- bare Cu(110), ordered monolayer of the thiol C8H18S (R-SH → RS* + ½ H2, R = octyl), 5.58 molecules per nm², 1 per cell: BEEF-vdW on rev-vdW-DF2 geometries (remark: not checked against measurements; without the metal adatoms that real thiolates bind; a thicker slab binds a little more weakly) energy of reaction per attached molecule starting from the unfunctionalised substrate and the gas (negative if downhill) -1.54 eV
- gaseous P(iPr)3⁺, doublet, cation of: triisopropylphosphine: ωB97X-D3(BJ) ZPE 7.797 eV